First-principles data

Experiment gives BrK (rocksalt, Fm-3m) at ambient pressure a Poisson's ratio of 0.3. At the DFT-PBEsol level, rock salt BrK (Fm-3m) (under 3 GPa pressure) shows a Poisson's ratio (Hill average) of 0.344.
At the WC level, Al2C2Nb3W (P3m1) shows a density of states within about 0.2 eV of the Fermi level of 0.370 states/eV per atom.
At the hybrid DFT (HSE06) level, TiSiC2 (P-4m2) (-3% biaxial strain in the (110) plane, other dimensions held) shows a theoretical smallest direct gap of 0.944 eV.
According to DFT-PBEsol, Au2S (Pn-3m) (-1% (001) biaxial strain) has a lowest optical phonon at the zone centre (negative if imaginary) of 14.96 cm⁻¹.
At the DFT (r2SCAN) level, C2MoV (R-3m) shows a density of states within about 0.2 eV of the Fermi level of 0.557 states/eV per atom, a mean Fermi velocity of 5.171 10⁵ m/s, a Drude plasma energy (mean over directions) of 6.742 eV, a Drude plasma energy (in the basal plane) of 6.779 eV, a Drude plasma energy (along c) of 6.667 eV and a resistivity times mean free path, ρλ (mean over directions) of 6.117 10⁻¹⁶ Ω m².
According to EAM (force field), Al3Ni (R-3m) (remark: doubtful: it relaxed to a cell whose proportions differ from the given one's by over 8%) has a volume of 15.3 Å³/atom.
At the MACE-MPA-0 (machine-learned potential) level, GaN3Sc2 (I4/mmm) (-3% uniaxial deformation along [001]) shows a volume of 11.0 Å³/atom.
According to DFT-PBE, PdTe2 (P-3m1) (-4.5% uniaxial deformation along [11-20]) has a density of states within about 0.2 eV of the Fermi level of 0.477 states/eV per atom, a mean Fermi velocity of 6.831 10⁵ m/s, an energy relative to the unstrained cell of 10.81 meV/atom and a uniaxial stress, positive in tension of -2.905 GPa.
According to PBEsol+D3, Al2AsGaP2 (Cm) has a hole mass (harmonic mean over directions) of 0.263 m_e.
According to DFT-PBE, pyrite-type PtSb2 (Pa-3) has a density of states within about 0.4 eV of the Fermi level of 0.207 states/eV per atom.
According to DFT-PBEsol, In2PSb (P3m1) has a bulk modulus of 51 GPa.
According to DFT-PBE, fluorite-type Ga2Pt has a bulk modulus of 109 GPa.
According to SevenNet-l3i5 (machine-learned potential), AgCuSn3 (P3m1) has a shear modulus (Hill average) of 7.78 GPa, a Young's modulus (Hill average) of 22.32 GPa, an elastic constant C11 of 70.90 GPa, an elastic constant C12 of 55.22 GPa, an elastic constant C13 of 49.61 GPa and an elastic constant C33 of 61.50 GPa.
According to DFT (LDA), C15 Laves phase BaRh2 (cell parameters taken from BaPt2) has a density of states within about 0.2 eV of the Fermi level of 1.400 states/eV per atom.
At the WC level, Ni2SnTi (Fm-3m) shows a density of states within about 0.2 eV of the Fermi level of 0.653 states/eV per atom and a mean Fermi velocity of 3.140 10⁵ m/s.
At the DFT-PBEsol level, In3PAsSb (Imm2) shows a lowest optical phonon at the zone centre (negative if imaginary) of 38.54 cm⁻¹.